Computed values

[DFT-r2SCAN] β-gallium oxide (space group #12), Li_Ga-H_i associate, Cs-symmetric center with net charge -1 at a 4-coordinated gallium position: d(H–O) at the defect = 0.969 Å, H···A distance (A = nearest acceptor faced by the defect H, here O) = 2.236 Å, average Li–O bond length over 2 bonds to the defect Li = 1.808 Å, total spin magnetic moment = 0 Bohr magnetons
[DFT-r2SCAN] monoclinic HfO2 (space group P21/c), S on O's site next to interstitial H, charge +3, at a 3-fold site of O, C1 symmetry: d(H–O) at the defect = 0.977 Å, H···A distance (A = nearest acceptor faced by the defect H, here O) = 1.894 Å, d(S–O) at the defect = 1.697 Å, total spin magnetic moment = 0 Bohr magnetons
[DFT-r2SCAN] monoclinic HZO (space group #7), Al_Zr-H_i associate, polar o-phase, Hf/Zr on alternating (001) planes, q = 0, defect point group C1 (remark: further local modes may be missing): d(H–O) at the defect = 0.978 Å, H···A distance (A = nearest acceptor faced by the defect H, here O) = 1.842 Å, total spin magnetic moment = 0 Bohr magnetons
[DFT-r2SCAN] monoclinic zirconia (space group #14), H_i-O_i associate, charge state +1, 3-fold coordinated O site, C1 symmetry: d(H–O) at the defect = 0.974 Å, H···A distance (A = nearest acceptor faced by the defect H, here O) = 1.914 Å, oxygen–oxygen bond distance in the defect centre = 1.484 Å, total spin magnetic moment = 0 Bohr magnetons
[HSE06 at r2SCAN's lattice] α-alumina, Ga_Al-H_i associate, C1 geometry, q = +1: d(H–O) at the defect = 0.989 Å, H···A distance (A = nearest acceptor faced by the defect H, here O) = 1.724 Å
[HSE06 at r2SCAN's lattice] α-quartz SiO2 (space group P3221), C on Si's site next to interstitial H, charge +1, C1 symmetry: d(H–O) at the defect = 0.965 Å, H···A distance (A = nearest acceptor faced by the defect H, here O) = 2.188 Å, average C–O bond length over 3 bonds to the defect C = 1.274 Å
[DFT-r2SCAN] tetragonal hafnium silicate (space group #141), H_i, C1 geometry, q = +1: d(H–O) at the defect = 0.996 Å, H···A distance (A = nearest acceptor faced by the defect H, here O) = 1.885 Å, total spin magnetic moment = 0 Bohr magnetons
[DFT-r2SCAN] rutile titanium dioxide, H_i, q = +1, point group Cs (remark: the perfect host has unstable modes in r2SCAN): d(H–O) at the defect = 0.977 Å, H···A distance (A = nearest acceptor faced by the defect H, here O) = 2.097 Å, total spin magnetic moment = 0 Bohr magnetons